First-principles data

r2SCAN predicts that Ba8MgIn2 (space group C2/m) has a shortest Ba–In distance of 3.53 Å and a shortest Ba–Mg distance of 3.76 Å.
r2SCAN predicts that La$_{2}$RhZn$_{3}$ (space group Pmm2, No. 25) has a nearest-neighbour spacing d(Zn–Zn) of 2.53 Å, a shortest Rh–Zn distance of 2.57 Å, a shortest La–Rh distance of 2.99 Å and a shortest La–Zn distance of 3.13 Å.
r2SCAN predicts that Cs$_{2}$CaTa$_{6}$Cl$_{18}$ (space group R$\bar{3}$, No. 148) has a shortest Ta–Cl distance of 2.46 Å, a shortest Ca–Cl distance of 2.78 Å and a shortest Cs–Cl distance of 3.62 Å.
r2SCAN gives ScZr$_{12}$Al$_{3}$ (space group P4/mmm, No. 123) a nearest-neighbour spacing d(Zr–Zr) of 3.08 Å, a shortest Zr–Al distance of 3.09 Å and a shortest Sc–Zr distance of 3.13 Å.
r2SCAN predicts that ZrTiSnC (space group P6$_{3}$mc, No. 186) has a shortest Ti–C distance of 2.16 Å, a shortest Zr–C distance of 2.30 Å and a shortest Ti–Sn distance of 2.97 Å.
r2SCAN+rVV10 gives Li2HfBr6 (space group P-31m) a shortest Hf–Br distance of 2.61 Å and a shortest Li–Br distance of 2.71 Å.
r2SCAN predicts that ScTi2Ni2 (space group P4/mbm) has a shortest Ti–Ni distance of 2.55 Å and a shortest Sc–Ni distance of 2.81 Å.
r2SCAN gives Mg$_{2}$RhIr$_{2}$Zn$_{5}$ (space group P4/mbm, No. 127) a shortest Ir–Zn distance of 2.51 Å, a shortest Mg–Ir distance of 2.56 Å and a shortest Rh–Zn distance of 2.68 Å.
r2SCAN predicts that La$_{3}$Ga$_{3}$Ge$_{2}$ (space group Cmcm, No. 63) has a nearest-neighbour spacing d(Ga–Ga) of 2.40 Å, a shortest Ga–Ge distance of 2.52 Å, a shortest La–Ga distance of 3.04 Å and a shortest La–Ge distance of 3.18 Å.
r2SCAN predicts that Cs$_{2}$NaScH$_{6}$ (space group Fm$\bar{3}$m, No. 225) has a shortest Sc–H distance of 2.02 Å, a shortest Na–H distance of 2.48 Å and a shortest Cs–H distance of 3.19 Å.
r2SCAN+U+rVV10 predicts that K$_{3}$CaMn$_{2}$Br$_{9}$ (space group P$\bar{3}$m1, No. 164) has a shortest Mn–Br distance of 2.63 Å, a shortest Ca–Br distance of 2.80 Å and a shortest K–Br distance of 3.67 Å.
r2SCAN predicts that Au$_{5}$Zn$_{5}$Al$_{2}$ (space group R$\bar{3}$m, No. 166) has a shortest Au–Al distance of 2.49 Å and a shortest Au–Zn distance of 2.65 Å.